First-principles data

Q: What does r2SCAN give for AuGeSi (Amm2)?
A: The electrons per atom (filled shells, Si 3p) is 2.8 and the band centre from the Fermi level (filled shells, Si 3p) is -4.13 eV.

Q: What does r2SCAN+rVV10 give for C6H16N2O10Te2V2 (P-1)?
A: The elastic constant (C24) is -7.7 GPa, the elastic constant (C25) is 2.3 GPa, the elastic constant (C26) is 7.2 GPa, the elastic constant (C34) is -2.1 GPa, the elastic constant (C35) is -4.7 GPa and the elastic constant (C36) is 2.2 GPa.

Q: What does r2SCAN give for IrPtZn5 (P4/mmm)?
A: The electrons per atom (filled shells, Ir 5d) is 8.7, the band centre from the Fermi level (filled shells, Ir 5d) is -2.64 eV, the electrons per atom (filled shells, Pt 5d) is 9.5, the band centre from the Fermi level (filled shells, Pt 5d) is -3.23 eV, the electrons per atom (filled shells, Zn 3d) is 10 and the band centre from the Fermi level (filled shells, Zn 3d) is -7.45 eV.

Task: estimate the r2SCAN+U result for Rb2Ca2NpO6 (C2/m).
Answer: volume 18.3 Å³ per atom

Task: estimate the r2SCAN result for V12MoGe3 (Pmmm).
Answer: volume 13.4 Å³ per atom

Task: estimate the HSE06 result for LaCeO2Cl2 (P4mm).
Answer: calculated least direct gap 3.48 eV

Task: estimate the HSE06 result for C10H16ClN2S4Sb (P-1).
Answer: calculated band gap 3.58 eV

Task: estimate the r2SCAN result for Ti3MnPd2Al3 (P-62m).
Answer: volume 15.0 Å³ per atom

Task: estimate the r2SCAN result for TbZnSn2 (P4/nmm).
Answer: interband ε2 (3 eV) 19 and interband ε2 (5 eV) 6.9

Q: What does r2SCAN give for HfTiNb3 (Cmcm)?
A: The formation energy is 0.10 eV per atom.

Task: estimate the r2SCAN result for La2Y2Si2O (I4/mmm).
Answer: interband ε2 (3 eV) 11 and interband ε2 (5 eV) 7.2

Task: estimate the r2SCAN+rVV10 result for tachyhydrite (CaMg2Cl6·12H2O).
Answer: mean Bader basin volume (Ca) 13.2 Å³, mean Bader basin volume (Mg) 4.5 Å³, mean Bader basin volume (O) 18.0 Å³, mean Bader basin volume (H) 2.2 Å³ and mean Bader basin volume (Cl) 33.1 Å³

Q: What does r2SCAN give for Hf5CuPb3 (P63/mcm)?
A: The volume is 21.1 Å³ per atom.

Q: What does r2SCAN+rVV10 shifted to the HSE06 gap give for C17H14ClFN2O (P-1)?
A: The refractive index at long wavelengths is 1.81, the electronic permittivity is 3.29, the refractive index at 589 nm is 1.89, the birefringence at long wavelengths is 0.311, the birefringence at 589 nm is 0.408 and the Abbe number is 13.

Task: estimate the r2SCAN result for SrNiGe (Pnma).
Answer: mean Bader charge (Sr) 1.37 e, mean Bader charge (Ni) -0.53 e and mean Bader charge (Ge) -0.83 e

Q: What does r2SCAN+rVV10 give for C12H14CdN4O7S (Cc)?
A: The electrons per atom (filled shells, Cd 4d) is 10, the band centre from the valence band top (filled shells, Cd 4d) is -6.61 eV, the electrons per atom (filled shells, C 2p) is 2.8, the band centre from the valence band top (filled shells, C 2p) is -4.66 eV, the electrons per atom (filled shells, O 2p) is 4.6 and the band centre from the valence band top (filled shells, O 2p) is -3.44 eV.

Task: estimate the r2SCAN result for TiV2P (Cmcm).
Answer: shear modulus 109 GPa, Young's modulus 274 GPa, Poisson ratio 0.26, density 5.48 g/cm³, hydrostatic bulk modulus 187 GPa and universal anisotropy index 0.05

Q: What does r2SCAN shifted to the HSE06 gap give for LaBi2O4Br (P4/mmm)?
A: The refractive index at 589 nm (across c) is 2.44 and the refractive index at 589 nm (along c) is 2.27.

Q: What does r2SCAN+U shifted to the HSE06 gap give for MnPtHfO6 (P42nm)?
A: The calculated onset above band gap is 0.39 eV, the onset of direct absorption at 10 per μm is 3.09 eV, the direct absorption at 589 nm is 0.00 per μm and the efficiency of an ideal solar cell 0.5 μm thick by direct absorption is 10.3 %.

Task: estimate the r2SCAN+rVV10 result for Cd(BrO3)2·2H2O (P212121).
Answer: nearest neighbours (H–O) 0.98 Å, nearest neighbours (Br–O) 1.66 Å and nearest neighbours (Cd–O) 2.30 Å

Q: What does r2SCAN give for Sr2Zn4InGa3 (P-4m2)?
A: The mean Bader basin volume (Sr) is 19.4 Å³, the mean Bader basin volume (Zn) is 19.6 Å³, the mean Bader basin volume (In) is 24.9 Å³ and the mean Bader basin volume (Ga) is 22.6 Å³.

Task: estimate the r2SCAN result for La2MgPd3As4 (P-4m2).
Answer: mean Bader charge (La) 1.63 e, mean Bader charge (Mg) 1.61 e, mean Bader charge (Pd) -0.55 e and mean Bader charge (As) -0.81 e

Q: What does r2SCAN+rVV10 give for NaAgZrCl6 (P-31c)?
A: The electron density of states mass is 11 m_e, the effective density of conduction states at 300 K is 9.6e+20 per cm³, the distance to the next conduction band is 0.00 eV, the hole mass is 16 m_e, the hole density of states mass is 20 m_e and the effective density of valence states at 300 K is 2.3e+21 per cm³.

Task: estimate the r2SCAN+rVV10 result for C6H10N4 (P21/c).
Answer: electrons per atom (filled shells, C 2p) 2.6, band centre from the valence band top (filled shells, C 2p) -5.78 eV, electrons per atom (filled shells, H 1s) 0.5, band centre from the valence band top (filled shells, H 1s) -7.76 eV, electrons per atom (filled shells, N 2p) 4.0 and band centre from the valence band top (filled shells, N 2p) -6.29 eV